Simulation summary

[EAM (force field)] tantalum (Im-3m): energy difference ΔE with respect to the Pm-3n phase = -35.17 meV/atom